Simulation summary

Crystal; Symmetry; Functional; Result
Sc3Ge2; R-3; r²SCAN; "plasma frequency 1.43 eV; rms Fermi velocity 1.69 ×10⁵ m/s; resistivity times mean free path 43.8 ×10⁻¹⁶ Ω m²; lowest plasma frequency 1.13 eV; highest plasma frequency 1.55 eV; resistivity times mean free path along best axis 38.9 ×10⁻¹⁶ Ω m²"
Sr2Pt4In3Ga; P-4m2; r²SCAN; "plasma frequency 4.47 eV; rms Fermi velocity 6.26 ×10⁵ m/s; resistivity times mean free path 16.4 ×10⁻¹⁶ Ω m²; lowest plasma frequency 3.07 eV; highest plasma frequency 5.02 eV; resistivity times mean free path along best axis 12.9 ×10⁻¹⁶ Ω m²"
ZrSc5Sb6; C2/m; r2SCAN+rVV10; "plasma frequency 3.24 eV; rms Fermi velocity 6.40 ×10⁵ m/s; resistivity times mean free path 30.4 ×10⁻¹⁶ Ω m²; lowest plasma frequency 3.18 eV; highest plasma frequency 3.30 eV; resistivity times mean free path along best axis 29.1 ×10⁻¹⁶ Ω m²"
RhPd2Ge; Fmmm; r²SCAN; "plasma frequency 3.44 eV; rms Fermi velocity 3.38 ×10⁵ m/s; resistivity times mean free path 15.2 ×10⁻¹⁶ Ω m²; lowest plasma frequency 3.21 eV; highest plasma frequency 3.58 eV; resistivity times mean free path along best axis 13.7 ×10⁻¹⁶ Ω m²"
Al3Rh4Cr; Pmmm; r²SCAN; "plasma frequency 2.26 eV; rms Fermi velocity 2.29 ×10⁵ m/s; resistivity times mean free path 24.0 ×10⁻¹⁶ Ω m²; lowest plasma frequency 1.98 eV; highest plasma frequency 2.50 eV; resistivity times mean free path along best axis 20.6 ×10⁻¹⁶ Ω m²"
Ba2Ni5Ge3; Ibam; r²SCAN; "plasma frequency 2.55 eV; rms Fermi velocity 2.87 ×10⁵ m/s; resistivity times mean free path 23.8 ×10⁻¹⁶ Ω m²; lowest plasma frequency 0.78 eV; highest plasma frequency 3.87 eV; resistivity times mean free path along best axis 11.0 ×10⁻¹⁶ Ω m²"
Ti2TaNb; F-43m; r²SCAN; "plasma frequency 5.78 eV; rms Fermi velocity 4.35 ×10⁵ m/s; resistivity times mean free path 6.76 ×10⁻¹⁶ Ω m²; spin polarisation of current 21 %"
AgGa6Al5; C2/m; r²SCAN; "plasma frequency 8.00 eV; rms Fermi velocity 11.4 ×10⁵ m/s; resistivity times mean free path 9.31 ×10⁻¹⁶ Ω m²; lowest plasma frequency 6.44 eV; highest plasma frequency 8.99 eV; resistivity times mean free path along best axis 7.69 ×10⁻¹⁶ Ω m²"
Ca3Zn8Al; R3m; r²SCAN; "plasma frequency 4.43 eV; rms Fermi velocity 6.17 ×10⁵ m/s; resistivity times mean free path 16.8 ×10⁻¹⁶ Ω m²; lowest plasma frequency 4.42 eV; highest plasma frequency 4.44 eV; resistivity times mean free path along best axis 16.1 ×10⁻¹⁶ Ω m²"
Bi3Hf4S; Pmmn; r2SCAN+rVV10; "plasma frequency 3.00 eV; rms Fermi velocity 4.72 ×10⁵ m/s; resistivity times mean free path 27.0 ×10⁻¹⁶ Ω m²; lowest plasma frequency 2.06 eV; highest plasma frequency 3.46 eV; resistivity times mean free path along best axis 20.9 ×10⁻¹⁶ Ω m²"
Ni2PtGe4; R-3m; r²SCAN; "plasma frequency 6.25 eV; rms Fermi velocity 8.60 ×10⁵ m/s; resistivity times mean free path 11.1 ×10⁻¹⁶ Ω m²; lowest plasma frequency 4.71 eV; highest plasma frequency 6.89 eV; resistivity times mean free path along best axis 9.14 ×10⁻¹⁶ Ω m²"
Pd5TaAs; P4/mmm; r²SCAN; "plasma frequency 2.71 eV; rms Fermi velocity 2.87 ×10⁵ m/s; resistivity times mean free path 21.0 ×10⁻¹⁶ Ω m²; lowest plasma frequency 2.65 eV; highest plasma frequency 2.83 eV; resistivity times mean free path along best axis 20.8 ×10⁻¹⁶ Ω m²"
In2Hf8C3N3; P-3m1; r²SCAN; "plasma frequency 2.80 eV; rms Fermi velocity 4.60 ×10⁵ m/s; resistivity times mean free path 29.8 ×10⁻¹⁶ Ω m²; lowest plasma frequency 1.94 eV; highest plasma frequency 3.14 eV; resistivity times mean free path along best axis 24.1 ×10⁻¹⁶ Ω m²"
PbTlCd2Eu4; P4/mmm; r²SCAN; "plasma frequency 2.23 eV; rms Fermi velocity 3.14 ×10⁵ m/s; resistivity times mean free path 36.3 ×10⁻¹⁶ Ω m²; lowest plasma frequency 2.17 eV; highest plasma frequency 2.35 eV; resistivity times mean free path along best axis 35.6 ×10⁻¹⁶ Ω m²"
BaIrAl3; Pm-3m; r²SCAN; "plasma frequency 2.61 eV; rms Fermi velocity 5.90 ×10⁵ m/s; resistivity times mean free path 43.5 ×10⁻¹⁶ Ω m²"
CaCu4ZnGa2; R-3m; r²SCAN; "plasma frequency 6.48 eV; rms Fermi velocity 8.53 ×10⁵ m/s; resistivity times mean free path 10.6 ×10⁻¹⁶ Ω m²; lowest plasma frequency 4.46 eV; highest plasma frequency 7.29 eV; resistivity times mean free path along best axis 8.92 ×10⁻¹⁶ Ω m²"
LaPd2Zn2; I4/mmm; r²SCAN; "plasma frequency 5.36 eV; rms Fermi velocity 6.91 ×10⁵ m/s; resistivity times mean free path 12.3 ×10⁻¹⁶ Ω m²; lowest plasma frequency 4.49 eV; highest plasma frequency 5.75 eV; resistivity times mean free path along best axis 10.7 ×10⁻¹⁶ Ω m²"
PdZr5; Cmmm; r²SCAN; "plasma frequency 3.56 eV; rms Fermi velocity 3.05 ×10⁵ m/s; resistivity times mean free path 12.9 ×10⁻¹⁶ Ω m²; lowest plasma frequency 2.85 eV; highest plasma frequency 4.21 eV; resistivity times mean free path along best axis 9.61 ×10⁻¹⁶ Ω m²"
Zn5Pd4Sr2; Fmmm; r²SCAN; "plasma frequency 3.79 eV; rms Fermi velocity 5.93 ×10⁵ m/s; resistivity times mean free path 22.0 ×10⁻¹⁶ Ω m²; lowest plasma frequency 2.70 eV; highest plasma frequency 5.20 eV; resistivity times mean free path along best axis 13.1 ×10⁻¹⁶ Ω m²"
SnGa4Mg2; P-1; r²SCAN; "plasma frequency 4.62 eV; rms Fermi velocity 7.76 ×10⁵ m/s; resistivity times mean free path 19.5 ×10⁻¹⁶ Ω m²; lowest plasma frequency 3.55 eV; highest plasma frequency 5.99 eV; resistivity times mean free path along best axis 13.0 ×10⁻¹⁶ Ω m²"
SnNb6Sb; Pm-3; r²SCAN; "plasma frequency 3.10 eV; rms Fermi velocity 2.34 ×10⁵ m/s; resistivity times mean free path 14.8 ×10⁻¹⁶ Ω m²"
IrCa2C2; P-3m1; r²SCAN; "plasma frequency 3.69 eV; rms Fermi velocity 4.67 ×10⁵ m/s; resistivity times mean free path 19.4 ×10⁻¹⁶ Ω m²; lowest plasma frequency 2.29 eV; highest plasma frequency 5.52 eV; resistivity times mean free path along best axis 10.1 ×10⁻¹⁶ Ω m²"
Ir3RhCa2Ge4; P-4m2; r²SCAN; "plasma frequency 3.90 eV; rms Fermi velocity 5.03 ×10⁵ m/s; resistivity times mean free path 17.6 ×10⁻¹⁶ Ω m²; lowest plasma frequency 1.92 eV; highest plasma frequency 4.58 eV; resistivity times mean free path along best axis 13.0 ×10⁻¹⁶ Ω m²"
Au3YCa2; Cmmm; r²SCAN; "plasma frequency 5.31 eV; rms Fermi velocity 6.58 ×10⁵ m/s; resistivity times mean free path 12.5 ×10⁻¹⁶ Ω m²; lowest plasma frequency 4.48 eV; highest plasma frequency 5.74 eV; resistivity times mean free path along best axis 10.8 ×10⁻¹⁶ Ω m²"